Computed values

At the ωB97M-V/SMD//B3LYP-D4 level, hydrolytic cleavage of the aluminum–nitrogen bond of the AlN model compound Al(NH2)2(NH3)-NHAl(NH2)2(NH3) by H3O⁺ in aqueous acid (with 3 extra water molecules treated explicitly, 1 mol L⁻¹ etchant, via hydrolysis) (remark: this method missed its lab check; the change with temperature is unreliable; the metal has fewer neighbors than in many solids, so may react far more easily than its film; the metal may hold too few waters; ωB97M-V's barriers on metals are below measured ones; forms with a further bridge, which can be much lower, were left out) shows an overall free-energy barrier ΔG‡ (80 °C, largest climb from the reactants or any earlier minimum) of 53.8 kJ mol⁻¹, a log10 of the pseudo-first-order Eyring rate constant per bond in s⁻¹ at 80 °C and 1 mol/L etchant of 4.9, an overall free-energy barrier ΔG‡ (160 °C, largest climb from the reactants or any earlier minimum) of 54.0 kJ mol⁻¹ and a log10 of the pseudo-first-order Eyring rate constant per bond in s⁻¹ at 160 °C and 1 mol/L etchant of 6.4.
According to ωB97M-V/SMD//B3LYP-D4, the aqueous cleavage of the Ti-O bond of Ti(OH)3-OTi(OH)3 (a cluster model of TiO2) by HF2⁻ (4 further explicit waters, etchant at 1 mol/L, a path on which the metal first binds the new group) (remark: this method missed its lab check; the change with temperature is unreliable; the metal has fewer neighbors than in many solids, so may react far more easily than its film; the metal may hold too few waters; ωB97M-V's barriers on metals are below measured ones; forms with a further bridge, which can be much lower, were left out) has an overall free-energy barrier ΔG‡ (80 °C, largest climb from the reactants or any earlier minimum) of 42.3 kJ mol⁻¹ and a log10 of the pseudo-first-order Eyring rate constant per bond in s⁻¹ at 80 °C and 1 mol/L etchant of 6.6.
At the ωB97M-V/SMD//B3LYP-D4 level, water-induced B-N bond scission in the B(NH2)2-NHB(NH2)2 model cluster for boron nitride, aqueous phase (in neat water with 3 additional explicit waters, associative route) (remark: this method missed its lab check; the change with temperature is unreliable) shows an overall free-energy barrier ΔG‡ (80 °C, largest climb from the reactants or any earlier minimum) of 106.8 kJ mol⁻¹, a base-10 logarithm of the per-bond Eyring rate (s⁻¹) in neat water at 80 °C of -2.9, an overall free-energy barrier ΔG‡ (160 °C, largest climb from the reactants or any earlier minimum) of 121.3 kJ mol⁻¹ and a base-10 logarithm of the per-bond Eyring rate (s⁻¹) in neat water at 160 °C of -1.7.
According to ωB97M-V/SMD//B3LYP-D4, the aqueous cleavage of the Si-N bond of SiF3-NHSiH3 (a cluster model of silicon nitride) by HF (1 further explicit water, etchant at 1 mol/L, associative path) (remark: this method missed its lab check; the change with temperature is unreliable; rough, as its top isn't a saddle; ωB97M-V's Si-N barriers are far below those from measured etch rates) has an overall free-energy barrier ΔG‡ (80 °C, largest climb from the reactants or any earlier minimum) of 55.6 kJ mol⁻¹ and a log10 of the pseudo-first-order Eyring rate constant per bond in s⁻¹ at 80 °C and 1 mol/L etchant of 4.6.
At the ωB97M-V/SMD//B3LYP-D4 level, aqueous etching of the Ge-O bond in a Ge(GeH3)3-OGeH3 cluster modelling native germanium oxide by anionic HF2⁻ (with 3 extra explicit water molecules and 1 M etchant, via an associative route) (remark: this method missed its lab check; the change with temperature is unreliable) shows an overall free-energy barrier ΔG‡ (80 °C, largest climb from the reactants or any earlier minimum) of 66.2 kJ mol⁻¹ and a log10 of the pseudo-first-order Eyring rate constant per bond in s⁻¹ at 80 °C and 1 mol/L etchant of 3.1.
At the ωB97M-V/SMD//B3LYP-D4 level, the Si-O bond-breaking step in wet etching of SiO2 (modeled by the Si(OSiH3)(OH)2-OSiH3 cluster) by liquid water (no further explicit waters, etchant at 1 mol/L, associative path) (remark: this method missed its lab check; the change with temperature is unreliable) shows an overall free-energy barrier ΔG‡ (80 °C, largest climb from the reactants or any earlier minimum) of 149.6 kJ mol⁻¹, a base-10 logarithm of the per-bond Eyring rate (s⁻¹) in neat water at 80 °C of -9.3, an overall free-energy barrier ΔG‡ (160 °C, largest climb from the reactants or any earlier minimum) of 158.8 kJ mol⁻¹ and a base-10 logarithm of the per-bond Eyring rate (s⁻¹) in neat water at 160 °C of -6.2.
At the ωB97M-V/SMD//B3LYP-D4 level, aqueous Ti-O scission with F⁻ as the etching species (TiF3-OTi(OH)3 cluster for TiO2) (3 additional explicit H₂O, etchant at 1 mol L⁻¹, path starting with binding of the new group at the metal center) (remark: this method missed its lab check; the change with temperature is unreliable; the metal has fewer neighbors than in many solids, so may react far more easily than its film; the metal may hold too few waters; ωB97M-V's barriers on metals are below measured ones; forms with a further bridge, which can be much lower, were left out) shows an overall free-energy barrier ΔG‡ (80 °C, largest climb from the reactants or any earlier minimum) of 62.7 kJ mol⁻¹ and a log10 of the pseudo-first-order Eyring rate constant per bond in s⁻¹ at 80 °C and 1 mol/L etchant of 3.6.
According to ωB97M-V/SMD//B3LYP-D4, the reaction in water of the OH⁻ anion with the silicon nitride model compound Si(OH)3-NHSi(NH2)3 to break the Si–N bond (with 3 extra explicit water molecules and 1 M etchant, via an associative route) (remark: this method missed its lab check; the change with temperature is unreliable; ωB97M-V's Si-N barriers are far below those from measured etch rates) has an overall free-energy barrier ΔG‡ (80 °C, largest climb from the reactants or any earlier minimum) of 67.3 kJ mol⁻¹ and a log10 of the pseudo-first-order Eyring rate constant per bond in s⁻¹ at 80 °C and 1 mol/L etchant of 2.9.
According to ωB97M-V/SMD//B3LYP-D4, hydrolytic cleavage of the aluminum–phosphorus bond of the AlP model compound AlCl2(H2O)-PH2 by H3O⁺ in aqueous acid (with 3 extra water molecules treated explicitly, 1 mol L⁻¹ etchant, via hydrolysis) (remark: this method missed its lab check; the change with temperature is unreliable; the metal has fewer neighbors than in many solids, so may react far more easily than its film; the metal may hold too few waters; ωB97M-V's barriers on metals are below measured ones) has an overall free-energy barrier ΔG‡ (80 °C, largest climb from the reactants or any earlier minimum) of 57.8 kJ mol⁻¹, a log10 of the pseudo-first-order Eyring rate constant per bond in s⁻¹ at 80 °C and 1 mol/L etchant of 4.3, an overall free-energy barrier ΔG‡ (160 °C, largest climb from the reactants or any earlier minimum) of 74.8 kJ mol⁻¹ and a log10 of the pseudo-first-order Eyring rate constant per bond in s⁻¹ at 160 °C and 1 mol/L etchant of 3.9.
According to ωB97M-V/SMD//B3LYP-D4, aqueous Ga-O scission with F⁻ as the etching species (GaCl2(H2O)-OGa(OH)2(H2O) cluster for Ga2O3) (3 additional explicit H₂O, etchant at 1 mol L⁻¹, path starting with binding of the new group at the metal center) (remark: this method missed its lab check; the change with temperature is unreliable; the metal has fewer neighbors than in many solids, so may react far more easily than its film; the metal may hold too few waters; ωB97M-V's barriers on metals are below measured ones; forms with a further bridge, which can be much lower, were left out) has an overall free-energy barrier ΔG‡ (80 °C, largest climb from the reactants or any earlier minimum) of 29.1 kJ mol⁻¹ and a log10 of the pseudo-first-order Eyring rate constant per bond in s⁻¹ at 80 °C and 1 mol/L etchant of 8.6.
At the ωB97M-V/SMD//B3LYP-D4 level, Si-Si bond cleavage in Si(OH)3-SiH(SiH3)2 (a cluster model of silicon) by HF in aqueous solution (with 3 extra explicit water molecules and 1 M etchant, via an associative route) (remark: this method missed its lab check; the change with temperature is unreliable) shows an overall free-energy barrier ΔG‡ (80 °C, largest climb from the reactants or any earlier minimum) of 71.6 kJ mol⁻¹ and a log10 of the pseudo-first-order Eyring rate constant per bond in s⁻¹ at 80 °C and 1 mol/L etchant of 2.3.
At the ωB97M-V/SMD//B3LYP-D4 level, the cleavage of the In-O bond in In(OH)2(H2O)-OSi(OH)3 (a model cluster for In silicate) by aqueous H3PO4 (3 additional explicit H₂O, etchant at 1 mol L⁻¹, path starting with binding of the new group at the metal center) (remark: this method missed its lab check; the change with temperature is unreliable; the metal has fewer neighbors than in many solids, so may react far more easily than its film; the metal may hold too few waters; ωB97M-V's barriers on metals are below measured ones; forms with a further bridge, which can be much lower, were left out) shows an overall free-energy barrier ΔG‡ (80 °C, largest climb from the reactants or any earlier minimum) of 44.8 kJ mol⁻¹, a log10 of the pseudo-first-order Eyring rate constant per bond in s⁻¹ at 80 °C and 1 mol/L etchant of 6.2, an overall free-energy barrier ΔG‡ (160 °C, largest climb from the reactants or any earlier minimum) of 44.0 kJ mol⁻¹ and a log10 of the pseudo-first-order Eyring rate constant per bond in s⁻¹ at 160 °C and 1 mol/L etchant of 7.6.
At the ωB97M-V/SMD//B3LYP-D4 level, the aqueous cleavage of the Si-C bond of Si(OH)2F-CH2SiH3 (a cluster model of SiC or SiCO) by water (helped by ethylenediamine) (with 3 extra explicit water molecules and 1 M etchant, via an associative route) (remark: this method missed its lab check; the change with temperature is unreliable) shows an overall free-energy barrier ΔG‡ (80 °C, largest climb from the reactants or any earlier minimum) of 130.0 kJ mol⁻¹ and a log10 of the pseudo-first-order Eyring rate constant per bond in s⁻¹ at 80 °C and 1 mol/L etchant of -6.4.
At the ωB97M-V/SMD//B3LYP-D4 level, the aqueous cleavage of the Zr-O bond of Zr(OH)F2-OZr(OH)3 (a cluster model of ZrO2) by HF with H3O⁺ (3 further explicit waters, etchant at 1 mol/L, its parts already together, a path on which the metal first binds the new group) (remark: this method missed its lab check; the change with temperature is unreliable; the metal has fewer neighbors than in many solids, so may react far more easily than its film; the metal may hold too few waters; ωB97M-V's barriers on metals are below measured ones; forms with a further bridge, which can be much lower, were left out) shows an overall free-energy barrier ΔG‡ (80 °C, largest climb from the reactants or any earlier minimum) of 55.9 kJ mol⁻¹ and a log₁₀(k_TST/s⁻¹) per bond (80 °C, [preassociated etchant] = 1 M) of 4.6.
According to ωB97M-V/SMD//B3LYP-D4, the Si-N bond-breaking step in wet etching of SiCN (modeled by the Si(NH2)3-N(CH3)SiH3 cluster) by liquid water (in neat water with 3 additional explicit waters, associative route) (remark: this method missed its lab check; the change with temperature is unreliable; ωB97M-V's Si-N barriers are far below those from measured etch rates) has an overall free-energy barrier ΔG‡ (80 °C, largest climb from the reactants or any earlier minimum) of 93.3 kJ mol⁻¹ and an overall free-energy barrier ΔG‡ (160 °C, largest climb from the reactants or any earlier minimum) of 107.8 kJ mol⁻¹.
At the ωB97M-V/SMD//B3LYP-D4 level, aqueous Si-Ge scission with F⁻ as the etching species (SiH2(GeH3)-GeH3 cluster for SiGe) (with 4 extra explicit water molecules and 1 M etchant, via an associative route) (remark: this method missed its lab check; the change with temperature is unreliable; ωB97M-V's barriers for Ge and SiGe are far above those from measured etch rates) shows an overall free-energy barrier ΔG‡ (80 °C, largest climb from the reactants or any earlier minimum) of 88.0 kJ mol⁻¹ and a log10 of the pseudo-first-order Eyring rate constant per bond in s⁻¹ at 80 °C and 1 mol/L etchant of -0.1.
At the ωB97M-V/SMD//B3LYP-D4 level, the aqueous cleavage of the Si-Si bond of SiHF-Si on an edge of a ten-atom cage cut from silicon and capped with H, as on a (100) face (a cluster model of silicon) by acid hydrolysis with H3O⁺ (with 3 extra explicit water molecules and 1 M etchant, via an associative route) (remark: this method missed its lab check; the change with temperature is unreliable; probably too high, as the hydronium must stay beside the bond) shows an overall free-energy barrier ΔG‡ (80 °C, largest climb from the reactants or any earlier minimum) of 159.4 kJ mol⁻¹, a log10 of the pseudo-first-order Eyring rate constant per bond in s⁻¹ at 80 °C and 1 mol/L etchant of -10.7, an overall free-energy barrier ΔG‡ (160 °C, largest climb from the reactants or any earlier minimum) of 177.2 kJ mol⁻¹ and a log10 of the pseudo-first-order Eyring rate constant per bond in s⁻¹ at 160 °C and 1 mol/L etchant of -8.4.
At the ωB97M-V/SMD//B3LYP-D4 level, the aqueous oxidation of the Si-H bond of SiH-H on an edge of a ten-atom cage cut from silicon and capped with H, as on a (100) face (a cluster model of silicon) by peracetic acid with HF (3 additional explicit water molecules, 1 M preassociated etchant, single-step oxidation) (remark: this method missed its lab check; the change with temperature is unreliable) shows an overall free-energy barrier ΔG‡ (80 °C, largest climb from the reactants or any earlier minimum) of 143.7 kJ mol⁻¹ and a log₁₀(k_TST/s⁻¹) per bond (80 °C, [preassociated etchant] = 1 M) of -8.4.
At the ωB97M-V/SMD//B3LYP-D4 level, aqueous Si-Ge scission with F⁻ as the etching species (SiF3-Ge(SiH3)3 cluster for SiGe) (with 3 extra explicit water molecules and 1 M etchant, via an associative route) (remark: this method missed its lab check; the change with temperature is unreliable; rough, as its top isn't a saddle; ωB97M-V's barriers for Ge and SiGe are far above those from measured etch rates) shows an overall free-energy barrier ΔG‡ (80 °C, largest climb from the reactants or any earlier minimum) of 36.7 kJ mol⁻¹ and a log10 of the pseudo-first-order Eyring rate constant per bond in s⁻¹ at 80 °C and 1 mol/L etchant of 7.4.
At the ωB97M-V/SMD//B3LYP-D4 level, the aqueous cleavage of the Si-H bond of Si(OSiH3)(SiH3)2-H (a cluster model of silicon's native oxide) by acid hydrolysis with H3O⁺ (reactants plus 3 explicit H2O, etchant conc. 1 M, direct non-adduct route) (remark: this method missed its lab check; the change with temperature is unreliable; a structure keeps a stray imaginary mode; probably too high, as the hydronium must stay beside the bond) shows an overall free-energy barrier ΔG‡ (80 °C, largest climb from the reactants or any earlier minimum) of 139.6 kJ mol⁻¹, a log10 of the pseudo-first-order Eyring rate constant per bond in s⁻¹ at 80 °C and 1 mol/L etchant of -7.8, an overall free-energy barrier ΔG‡ (160 °C, largest climb from the reactants or any earlier minimum) of 155.5 kJ mol⁻¹ and a log10 of the pseudo-first-order Eyring rate constant per bond in s⁻¹ at 160 °C and 1 mol/L etchant of -5.8.
According to ωB97M-V/SMD//B3LYP-D4, the cleavage of the Si–O bond by H3PO4 in water for the SiF3-OSi(OH)3 cluster model of SiO2 (no further explicit waters, etchant at 1 mol/L, associative path) (remark: this method missed its lab check; the change with temperature is unreliable) has an overall free-energy barrier ΔG‡ (80 °C, largest climb from the reactants or any earlier minimum) of 66.7 kJ mol⁻¹, a log10 of the pseudo-first-order Eyring rate constant per bond in s⁻¹ at 80 °C and 1 mol/L etchant of 3.0, an overall free-energy barrier ΔG‡ (160 °C, largest climb from the reactants or any earlier minimum) of 81.8 kJ mol⁻¹ and a log10 of the pseudo-first-order Eyring rate constant per bond in s⁻¹ at 160 °C and 1 mol/L etchant of 3.1.
At the ωB97M-V/SMD//B3LYP-D4 level, Si-O bond breaking by the H3PO4/H3O⁺ pair in the water-solvated Si(CH3)2(OH)-OSi(OH)3 cluster model of a low-dielectric-constant organosilicate (3 additional explicit water molecules, 1 M preassociated etchant, associative pathway) (remark: this method missed its lab check; the change with temperature is unreliable) shows an overall free-energy barrier ΔG‡ (80 °C, largest climb from the reactants or any earlier minimum) of 109.3 kJ mol⁻¹, a log₁₀(k_TST/s⁻¹) per bond (80 °C, [preassociated etchant] = 1 M) of -3.3, an overall free-energy barrier ΔG‡ (160 °C, largest climb from the reactants or any earlier minimum) of 126.4 kJ mol⁻¹ and a log₁₀(k_TST/s⁻¹) per bond (160 °C, [preassociated etchant] = 1 M) of -2.3.
According to ωB97M-V/SMD//B3LYP-D4, the aqueous cleavage of the Si-F bond of Si(OH)3-F by water (no further explicit waters, etchant at 1 mol/L, associative path) (remark: this method missed its lab check; the change with temperature is unreliable) has an overall free-energy barrier ΔG‡ (80 °C, largest climb from the reactants or any earlier minimum) of 136.0 kJ mol⁻¹, a base-10 logarithm of the per-bond Eyring rate (s⁻¹) in neat water at 80 °C of -7.2, an overall free-energy barrier ΔG‡ (160 °C, largest climb from the reactants or any earlier minimum) of 144.6 kJ mol⁻¹ and a base-10 logarithm of the per-bond Eyring rate (s⁻¹) in neat water at 160 °C of -4.5.
According to ωB97M-V/SMD//B3LYP-D4, the aqueous oxidation of the Al-N bond of Al(OH)2(H2O)-NH2 (a cluster model of AlN) by H2O2 (3 further explicit waters, etchant at 1 mol/L, multistep oxidation) (remark: this method missed its lab check; the change with temperature is unreliable; probably too high, as this functional overestimates saddles with a long O-O bond; the metal has fewer neighbors than in many solids, so may react far more easily than its film; the metal may hold too few waters; ωB97M-V's barriers on metals are below measured ones) has an overall free-energy barrier ΔG‡ (80 °C, largest climb from the reactants or any earlier minimum) of 161.2 kJ mol⁻¹ and a log10 of the pseudo-first-order Eyring rate constant per bond in s⁻¹ at 80 °C and 1 mol/L etchant of -11.0.